DFT results

Task: estimate the r²SCAN result for an O atom (bonded to 3 In and 1 Zn; 3.91 Å from the defect) at an O vacancy (charge +2; the missing O was bonded to 2 In and 1 Ga; nearest metals In at 2.1 Å, In at 2.5 Å, Ga at 2.6 Å, Ga at 3.2 Å and Zn at 3.6 Å) in amorphous InGaZnO4 of low density (5.53 g/cm³) (remark: such values missed their lab check; a learned potential made the glass; includes a lasting rearrangement of the glass).
Answer: ¹⁷O quadrupolar coupling constant C_Q 2.24 MHz and quadrupolar asymmetry parameter η_Q 0.50

Task: estimate the LAK on r2SCAN geometries result for an O atom (bonded to 1 In, 2 Ga and 1 Zn; 3.05 Å from the defect) at an O vacancy (charge 0; the missing O was bonded to 2 In and 2 Ga; nearest metals Ga at 1.5 Å, Ga at 1.9 Å, In at 2.4 Å, In at 2.5 Å and Zn at 3.5 Å) in amorphous In-Ga-Zn oxide (In:Ga:Zn = 4:2:3) (remark: such values missed their lab check; a learned potential made the glass; it may ionize in a larger cell).
Answer: ¹⁷O quadrupolar coupling constant C_Q -3.15 MHz